DFT results

orthorhombic VIr by DFT-r2SCAN -> DOS near E_F (about ±0.2 eV) 0.503 states/eV per atom, average Fermi velocity 3.124 10⁵ m/s